freestanding Hf0.5Zr0.5O2 membrane with (001) faces and 6 cation layers, derived from the tetragonal P42/nmc polymorph, indices based on a 3.6 × 3.6 × 5.2 Å unit cell, alternating Hf/Zr layers, 1 NH substituted for O per 26 Å² on each side by r2SCAN+rVV10 (remark: not checked against measurements) => in-plane surface stress τ in the direction of the 5.06 Å cell vector (positive in tension) 1.29 N/m, surface stress perpendicular to the 5.06 Å cell edge (tensile positive) 1.36 N/m, shear surface stress along the 5.06 Å cell edge (absolute value) 5.31 N/m